Computed values

At the DFT-PBEsol level, CsZnBr3 (P6_3/mmc) shows a cell parameter a of 7.493 Å, a unit-cell edge length c of 6.334 Å, a theoretical density of 4.723 g/cc, an average nearest-neighbor distance of 2.835 Å and a mean interatomic distance between cesium and its 12 nearest neighbouring atoms of 3.818 Å.